A neutral Cd-on-Zn antisite in CdZn2STe2 in C222 (24-atom cell) was studied in PBEsol, where its calculated energy gap between occupied and unoccupied states equals 0.000 eV.

Within RS-DDH, a neutral interstitial hydrogen atom (H_i) in rocksalt SrS (calculated in a cell of 32 atoms) is found to have a calculated energy gap between occupied and unoccupied states of 2.306 eV, a cell spin magnetic moment of 1 Bohr magnetons and a largest local spin magnetic moment μ_spin of 0.255 Bohr magnetons.

Within HSE06+D3(BJ), the neutral sulfur vacancy (V_S) (site 3 of 4) in ZrTi2SnS8 in P2/m (calculated in a cell of 24 atoms) is found to have a calculated energy gap between occupied and unoccupied states of 0.000 eV.

An antimony atom occupying a tellurium lattice site (Sb_Te) (next to 3 Cd and 1 Zn) in CdZn3Se2Te2 in P3m1 (doped with 12.5% antimony) was studied in r2SCAN+D3(BJ)-ATM (remark: doubtful: the moment doesn't fit the electron count, so bands are partly filled on this k-mesh), where its calculated energy gap between occupied and unoccupied states equals 0.000 eV.

Ir substituting for Ge in rutile GeO2 in P42/mnm (1 in 8) was studied in optB88-vdW, where its calculated energy gap between occupied and unoccupied states equals 0.000 eV.

InSn5Ge6Si4 in P1 (two dopants in close proximity) was studied in HSE06, where its calculated energy gap between occupied and unoccupied states equals 0.000 eV.

Within DD-RSH-CAM, a neutral copper-on-sulfur antisite (Cu_S) in CuHgSI in Pna2_1 (calculated in a cell of 32 atoms) is found to have a calculated energy gap between occupied and unoccupied states of 0.661 eV, a cell spin magnetic moment of 1 Bohr magnetons and a largest local spin magnetic moment μ_spin of 0.131 Bohr magnetons.

A gold atom occupying a copper lattice site (Au_Cu) (site 2 of 2) in Cu2ZnSnS4 in I-4 (sublattice concentration 1/8) was studied in r2SCAN+D3(BJ)-ATM+SOC, where its calculated energy gap between occupied and unoccupied states equals 0.399 eV.

Within HSE06, the neutral phosphorus vacancy (V_P) (site 1 of 2) in In5P2Sb3 in Cm (calculated in a cell of 40 atoms) is found to have a calculated energy gap between occupied and unoccupied states of 0.000 eV.

Within PBEsol, a sulfur atom occupying a phosphorus lattice site (S_P) (site 3 of 4) in In5Ga2P4As3 in Cm (sublattice concentration 1/12) is found to have a calculated energy gap between occupied and unoccupied states of 0.000 eV.

Within rVV10, an antimony atom occupying a selenium lattice site (Sb_Se) (next to 1 Pt and 2 Ti) in TiPtS2Se2 in Pm (sublattice concentration 1/8) is found to have a calculated energy gap between occupied and unoccupied states of 0.000 eV.

A neutral native tungsten interstitial (W_i) in W2S3Se in Pc (calculated in a cell of 48 atoms) was studied in HSE06+D3(BJ), where its calculated energy gap between occupied and unoccupied states equals 0.658 eV.

Within HSE12s, a bismuth atom occupying a selenium lattice site (Bi_Se) (site 3 of 4) in MgCd5Se4Te2 in P3m1 (sublattice concentration 1/12) is found to have a calculated energy gap between occupied and unoccupied states of 0.000 eV.

SbAsTe3 in C2/m was studied in LDA, where its calculated energy gap between occupied and unoccupied states equals 0.199 eV.

Within HSE06, a phosphorus atom occupying a sulfur lattice site (P_S) in YAsS in Pnma (sublattice concentration 1/16) (remark: doubtful: a hybrid seldom loses a moment, so this one has probably kept a false state from its start) is found to have a calculated energy gap between occupied and unoccupied states of 0.000 eV, a cell spin magnetic moment of 0.000 Bohr magnetons and a largest local spin magnetic moment μ_spin of 0.003 Bohr magnetons.

A lithium atom occupying a silicon lattice site (Li_Si) (site 2 of 3) in HP2-SiS2 in P2_1/c (sublattice concentration 1/12) was studied in HSE06, where its calculated energy gap between occupied and unoccupied states equals 1.569 eV, its cell spin magnetic moment equals 1 Bohr magnetons and its largest local spin magnetic moment μ_spin equals 0.307 Bohr magnetons.

An antimony atom occupying an osmium lattice site (Sb_Os) in OsBr4 in Cmmm (sublattice concentration 1/6) was studied in rev-vdW-DF2 (remark: doubtful: the moment doesn't fit the electron count, so bands are partly filled on this k-mesh), where its calculated energy gap between occupied and unoccupied states equals 0.000 eV.

A molybdenum atom occupying a tantalum lattice site (Mo_Ta) in Ta3Al2C in P4_132 (sublattice concentration 1/12) was studied in LDA, where its calculated energy gap between occupied and unoccupied states equals 0.000 eV.

A neutral Ge vacancy (next to 2 Ge and 2 Si) in GeSi2 in P21/m (48-atom cell) was studied in HSE06, where its calculated energy gap between occupied and unoccupied states equals 0.000 eV.

Within PBEsol, a tungsten atom occupying a tantalum lattice site (W_Ta) (next to 4 As and 2 P) in Ta3Nb3AsP5 in P1 (sublattice concentration 1/12) is found to have a calculated energy gap between occupied and unoccupied states of 0.000 eV.

Within WC, a nickel atom occupying a titanium lattice site (Ni_Ti) (6-fold site) in 413 MAX phase Ti4AlN3 (doped with 12.5% nickel) is found to have a calculated energy gap between occupied and unoccupied states of 0.000 eV.

Within r²SCAN, Tl2Te3 in C2/m is found to have a calculated energy gap between occupied and unoccupied states of 0.058 eV.

Within LDA, TiSe3 in P2_1/m is found to have a calculated energy gap between occupied and unoccupied states of 0.000 eV.

A tungsten atom occupying a scandium lattice site (W_Sc) in 2H-ScCuO2 (doped with 25% tungsten) was studied in LDA+U, where its calculated energy gap between occupied and unoccupied states equals 0.000 eV.

Within GAM, In5AlAs4Sb2 in P3m1 is found to have a calculated energy gap between occupied and unoccupied states of 0.000 eV.

A nitrogen atom occupying an oxygen lattice site (N_O) (site 3 of 3) in BaMnO3 in R3m (sublattice concentration 1/18) was studied in r2SCAN+rVV10, where its calculated energy gap between occupied and unoccupied states equals 0.560 eV.

Within PBEsol, a neutral Ga vacancy (site 5 of 6) in InGa6AlSb8 in P1 (32-atom cell) is found to have a calculated energy gap between occupied and unoccupied states of 0.000 eV.

Within HSE06, a lithium atom occupying a tin lattice site (Li_Sn) in Cd3SnSe4 in I-42m (sublattice concentration 1/4) is found to have a calculated energy gap between occupied and unoccupied states of 0.000 eV.

Within LDA, a titanium atom occupying a bismuth lattice site (Ti_Bi) (6-fold site) in MnBi2Te4 in P-1 (sublattice concentration 1/8) (remark: not the ground state; doubtful: the moment doesn't fit the electron count, so bands are partly filled on this k-mesh) is found to have a calculated energy gap between occupied and unoccupied states of 0.000 eV.

Within PBEsol, a neutral Al vacancy in Ca2AlGeP in P21/m (30-atom cell) (remark: doubtful: it relaxed to a cell whose proportions differ from the given one's by over 8%) is found to have a calculated energy gap between occupied and unoccupied states of 0.000 eV.

Within HISS, a neutral F interstitial in elpasolite-type K2LiFeF6 in Fm-3m (30-atom cell) is found to have a calculated energy gap between occupied and unoccupied states of 1.964 eV, a cell spin magnetic moment of 14 Bohr magnetons and a largest local spin magnetic moment μ_spin of 4.296 Bohr magnetons.

Within optB88-vdW, BaW2O6 in C2/m is found to have a calculated energy gap between occupied and unoccupied states of 1.327 eV.